Simulation summary

Formula; Space group; Case; Functional; Result
Y2Se3; R-3c; (10-11) surface, 11.7 Å film; HSE06; "⟨dNN⟩ 2.736 Å; separation of the film's two opposite outermost atomic planes 11.13 Å; shortest nearest-neighbor distance 2.657 Å"
trigonal Si2Te3; P-31m; nanosheet, 1-layer; r²SCAN+rVV10; "⟨dNN⟩ 2.532 Å; out-of-plane distance between the outermost atoms 3.635 Å; unit-cell parameter a 6.770 Å"
(110) tetragonal Ag2YBa surface; P4/mmm; t_film = 10.6 Å; r2SCAN; "⟨dNN⟩ 3.096 Å; separation of the film's two opposite outermost atomic planes 9.023 Å; shortest nearest-neighbor distance 2.916 Å"
ZnCuSrGe2; -; (100)-oriented slab, ~9 Å thick, indexed on the ordered crystal's axes, outermost Zn replaced by Ag; PBEsol; "⟨dNN⟩ 2.612 Å; out-of-plane distance between the outermost atoms 6.851 Å; dNN between a substituted site and the rest of the film 2.600 Å"
(11-20) rhombohedral Ru3V2Ge2 surface; R3m; t_film = 4.1 Å; r2SCAN; "⟨dNN⟩ 2.367 Å; separation of the film's two opposite outermost atomic planes 2.411 Å; shortest nearest-neighbor distance 2.284 Å"
NiPtO2; -; (11-20)-oriented slab, ~7 Å thick, indexed on the ordered crystal's axes, outermost Ni replaced by Cr; PBEsol; "⟨dNN⟩ 1.899 Å; out-of-plane distance between the outermost atoms 5.731 Å; dNN between a substituted site and the rest of the film 1.851 Å"
Ga2ZrSc2; -; (101)-oriented slab, ~12 Å thick, indexed on the ordered crystal's axes, outermost Ga replaced by Sn; PBEsol; "⟨dNN⟩ 2.757 Å; out-of-plane distance between the outermost atoms 11.46 Å; dNN between a substituted site and the rest of the film 2.692 Å"
(001) cubic BiNiSe surface; P213; t_film = 9.2 Å; r2SCAN; "⟨dNN⟩ 2.467 Å; separation of the film's two opposite outermost atomic planes 7.812 Å; shortest nearest-neighbor distance 2.382 Å"
(101) tetragonal Al4AuPd surface; P4/mmm; t_film = 6.9 Å; r2SCAN; "⟨dNN⟩ 2.507 Å; separation of the film's two opposite outermost atomic planes 4.665 Å; shortest nearest-neighbor distance 2.484 Å"
(110) tetragonal Pt3Fe2Mo surface; P4/mmm; t_film = 7.6 Å; r2SCAN; "⟨dNN⟩ 2.620 Å; separation of the film's two opposite outermost atomic planes 5.719 Å; shortest nearest-neighbor distance 2.540 Å"
(110) tetragonal AlFe3Si2 surface; P4/mmm; t_film = 7.8 Å; r2SCAN; "⟨dNN⟩ 2.348 Å; separation of the film's two opposite outermost atomic planes 6.124 Å; shortest nearest-neighbor distance 2.309 Å"
ordered Ba0.75Sr0.25; -; (001)-oriented slab, ~14 Å slab cut parallel to {110} of the cubic parent structure, with Ca occupying the outermost Ba sites; PBEsol; "⟨dNN⟩ 3.874 Å; out-of-plane distance between the outermost atoms 9.902 Å; dNN between a substituted site and the rest of the film 3.804 Å"
Mg3ZnAl; C2/m; (110) surface, 4.2 Å film; r2SCAN; "⟨dNN⟩ 2.764 Å; separation of the film's two opposite outermost atomic planes 2.620 Å; shortest nearest-neighbor distance 2.612 Å"
Cu2Pd3Mg; -; (10-10)-oriented slab, ~7 Å slab cut parallel to {211} of the cubic parent structure, with Au occupying the outermost Cu sites; PBEsol; "⟨dNN⟩ 2.563 Å; out-of-plane distance between the outermost atoms 6.363 Å; dNN between a substituted site and the rest of the film 2.607 Å"
(11-20) rhombohedral Au3RbSi surface; R3m; t_film = 6.8 Å; PBEsol; "⟨dNN⟩ 2.580 Å; separation of the film's two opposite outermost atomic planes 6.990 Å; shortest nearest-neighbor distance 2.343 Å"
(001) orthorhombic ZrLu2O5 surface; Cmcm; t_film = 16.1 Å; HSE06; "⟨dNN⟩ 2.080 Å; separation of the film's two opposite outermost atomic planes 14.35 Å; shortest nearest-neighbor distance 1.948 Å"